Simulation summary

MACE-MPA-0 (machine-learned potential) predicts that Pd4Cu5 in I4/mmm has a formation energy from the elements of -0.1 eV per atom.
r²SCAN predicts that Cu5O8 in F-43m (remark: doubtful) has a magnetic moment of 0.4 μB per atom.
PBEsol predicts that Cs2Rb2KCuBi2 in R-3m has a calculated Eg of 0.3 eV.
PET-OMat-S (machine-learned potential) gives Zr2MnIr2CuAl2 in Fmm2 a formation energy from the elements of -0.6 eV per atom.
SevenNet-0+D3(BJ) (machine-learned potential) predicts that InAl6Sb7 in R3 has a cell volume per atom of 30 Å³ per atom.
rSCAN gives Au6InO8 in Fm-3m (remark: doubtful: it includes the strain energy of another functional's geometry) a formation energy from the elements of -0.3 eV per atom.
LDA gives ordered Cu5Al0.5In0.5 in P-62m a density of states within about 0.4 eV of the Fermi energy of 0.285 states/eV per atom.
HSE06 gives ordered Cs0.5K0.5Te0.5Se0.5 in P3m1 a calculated Eg of 1.6 eV.
r2SCAN+rVV10 gives ordered W0.75Mo0.25Se1.5Te0.5 in Pmm2 (remark: doubtful: it includes the strain energy of another functional's geometry) a formation energy from the elements of -0.5 eV per atom.
SevenNet-l3i5+D3(BJ) (machine-learned potential) gives AgCdInSe3 in Cc an aggregate shear-wave velocity VS of 1.410 km s⁻¹ and a Debye temperature from elastic constants of 156.1 K.
r²SCAN gives Rb2SBr4 in I4/mmm (+3% shear strain between [100] and [001]) (remark: doubtful: two programs disagree under PBEsol) a directionally averaged hole effective mass (harmonic mean) of 6.672 m_e.
PET-OMat-S (machine-learned potential) gives TiV2Ta3Ge3 in Amm2 (sheared by +2.25% between the [001] and [100] axes) a strain energy of 2.635 meV/atom and a shear stress of 2.353 GPa.